Computed values

[r2SCAN+rVV10] InNi₈Sc₃ (R3m), neutral Ni on the Sc site (next to 12 Ni and 4 Sc), 36-atom supercell (remark: doubtful: the average over energy may be far from the value at the Fermi level itself, and can even change the other way): density of electronic states g(E) within roughly 0.4 eV on either side of the Fermi level = 0.811 states/eV per atom
[HSE06] MoCoNi2Si5 (Imm2), (010) surface, 7.6 Å film: workfunction = 4.45 eV
[PBEsol] CaNi2In2 (C2/m), (010) surface, 6.0 Å film: surface energy γ = 1.12 J m-2
[r2SCAN+D3(BJ)] Sb₃Se₄ (C2/m), 2D sheet, 2 monolayers (remark: doubtful: the cells may differ in a second way, such as a distortion that only some of them made, so their differences needn't come from the stated change): density of electronic states g(E) within roughly 0.2 eV on either side of the Fermi level = 0.203 states/eV per atom